C<sub>6</sub>N<sub>6</sub>O<sub>3</sub> (space group P6<sub>3</sub>/m, No. 176) by MACE-MPA-0+D3(BJ) (machine-learned potential) => lowest ω<sub>opt</sub>(Γ) (< 0 if imaginary) 50.29 cm-1
Ir3In2Al (space group P4/mmm), +1.2% biaxial strain in the (001) plane by r2SCAN => near-Fermi-level density of states (DOS, window half-width ≈ 0.2 eV) 0.307 states/eV per atom, E<sub>strain</sub> 3.509 meV atom⁻¹, average of the two in-plane principal stresses (tension taken as positive) 3.090 GPa
MoSnPt<sub>2</sub>Se<sub>8</sub> (space group P2/m, No. 10) by r2SCAN+rVV10 => average Mo-site bond length (6 nearest neighbors) 2.560 Å
Au<sub>3</sub>NbTe<sub>4</sub> (space group P-43m, No. 215) by r2SCAN+SOC => calculated band gap E<sub>g</sub> 1.13 eV
InAl3P2Bi2 (space group Amm2) by HSE06 => atomic volume 27.0 Å^3/atom
MnAg3S4 (space group I-42m) by PBEsol => a-axis lattice constant 5.581 Å, unit-cell parameter c 10.58 Å, crystallographic density D<sub>x</sub> 5.108 g cm⁻³, average nearest-neighbour interatomic distance 2.252 Å, avg. distance from Ag to its 4 NNs 2.472 Å
Ba2LaAsO6 (space group Fm-3m) by SOGGA => ΔH<sub>f</sub> -2.63 eV/atom
Ba<sub>2</sub>NF (space group R-3m, No. 166), +2.4% biaxial strain in the (0001) plane by BLYP => calculated band gap E<sub>g</sub> 1.25 eV